Computed values

SOGGA predicts that CoPd3 (P4/mmm) (remark: without LO-TO splitting) has a highest zone-center phonon of 258 cm-1.
PBEsol predicts that Al1 Ir2 Ti1 Y1 (I-4m2) has a volume of 18.1 Å³/atom.
r2SCAN gives Na2HgBrCl3 (Amm2) an electron effective mass of 0.47 m_e.
HISS gives Cd4 S5 Te2 Zn3 (R3m) a volume of 25.1 Å³/atom.
LDA gives La1 Pt1 Te1 (P-6m2) a calculated band gap of 0.00 eV.
r2SCAN predicts that Al3 As1 B1 P3 (Pmm2) (+0.5% (001) biaxial strain) has a longest distance from B to its first shell of neighbours of 2.158 Å and a strain normal to the (001) plane of -0.395 %.
PBEsol predicts that Ag1 S1 Se1 Y1 (Cmm2) (uniaxial ε_[010] = +2.25%, ε_⊥ = 0) has a calculated smallest direct gap of 0.879 eV.
LAK gives Hf3 N2 S2 Zr1 (P3m1) a density of states within about 0.2 eV of the Fermi level of 0.391 states/eV per atom.
PET-OMat-S (machine-learned potential) gives Hf2 Pt3 (I4/mmm) a lowest optical phonon at the zone centre (negative if imaginary) of 68.94 cm⁻¹.
LDA predicts that In3 P1 Se2 Te2 Zn1 (P1) has a hole mass (harmonic mean over directions) of 0.156 m_e.
WC predicts that F1 H2 Rb1 Sr1 (P4/mmm) has a calculated smallest direct gap of 2.437 eV.
MACE-MPA-0 (machine-learned potential) predicts that Mn3Pb (P4mm) (remark: doubtful) has an elastic Debye temperature of 269.4 K.
LDA gives β-SrCN2 (R-3m) a calculated smallest direct gap of 4.052 eV.
HSE06 predicts that As8 Mg1 Si4 Zn3 (P1) has a lowest optical phonon at the zone centre (negative if imaginary) of 62.98 cm⁻¹.
r2SCAN gives CsSiTe3 (P-1) a formation energy of -0.57 eV/atom.
r2SCAN gives Ge4 S1 Se4 Sn1 (R3m) (remark: without LO-TO splitting) a highest zone-center phonon of 257 cm-1.
rSCAN predicts that Na1 Rh1 Se2 (P-3m1) has a calculated smallest direct gap of 1.043 eV.
HSE06 gives NiAs-type BaO (P63/mmc) a volume of 20.4 Å³/atom.
r2SCAN+SOC gives Ag1 Ca2 Sn1 (Fm-3m) a density of states within about 0.2 eV of the Fermi level of 0.403 states/eV per atom and a mean Fermi velocity of 5.838 10⁵ m/s.
r2SCAN gives CsRbCaI4 (I4mm) a formation energy of -1.93 eV/atom.
HSE06 predicts that MgScCu2 (Fm-3m) has a volume of 16.4 Å³/atom.
PBEsol predicts that Ca1 O8 Sc4 Sr1 (F-43m) (+1.5% (110) biaxial strain) has a volume of 13.7 Å³/atom.
MACE-MPA-0 (machine-learned potential) predicts that Ni2 Ru1 W1 (I4/mmm) (remark: without LO-TO splitting) has a highest zone-center phonon of 213 cm-1.
PBEsol gives Cd3Hg2Zn3S8 (P3m1) (-3% biaxial strain in the (0001) plane) a lowest optical phonon at the zone centre (negative if imaginary) of 16.49 cm⁻¹.
HSE06 predicts that Fe1 Mg1 Pt2 (P4/mmm) ((001)-plane biaxial strain: +1%, cell clamped out of plane) has a lowest optical phonon at the zone centre (negative if imaginary) of 72.58 cm⁻¹.
r2SCAN predicts that β-cristobalite silica (I-42d) has a formation energy of -3.05 eV/atom. Experiment gives SiO2 (low quartz (α-quartz), P3121) a formation enthalpy of -910.9 kJ/mol (298 K).
PET-OMat-S (machine-learned potential) predicts that Ge1 Pt1 V1 (P2₁/m) (+4.5% (100) biaxial strain) has a lowest optical phonon at the zone centre (negative if imaginary) of 73.02 cm⁻¹.
PET-OMat-S (machine-learned potential) gives Al1 Co4 Ga1 Sn2 (Pmmm) a shear modulus (Hill average) of 52.72 GPa, a Young's modulus (Hill average) of 140.8 GPa, a highest zone-centre vibration of the computed cell of 288.1 cm⁻¹, an energy of mixing from Co4GaAl3 and Co4GaSn3 in the Pmmm structure of 30.05 meV/atom, a Poisson's ratio (Hill average) of 0.335 and a longitudinal speed of sound in a polycrystal of 4.984 km/s.
r2SCAN predicts that RbMgH2F (P4/mmm) has a lattice constant a of 4.077 Å, a lattice constant c of 4.098 Å, a density of 3.188 g/cm³, a mean distance to the nearest neighbour of 2.210 Å and a mean distance from F to its 2 nearest neighbours of 2.049 Å.
r2SCAN gives LiSr2AuO4 (P4/mmm) (remark: doubtful: two programs disagree under PBEsol) a hole mass (harmonic mean over directions) of 1.340 m_e.
PBEsol gives Co1 Si1 V1 (F-43m) (+2.4% (001) biaxial strain) an energy relative to the unstrained cell of 16.48 meV/atom and a mean in-plane stress, positive in tension of 8.411 GPa.
r2SCAN gives Bi1 Cs2 K2 P1 Zn1 (R3m) a volume of 44.1 Å³/atom.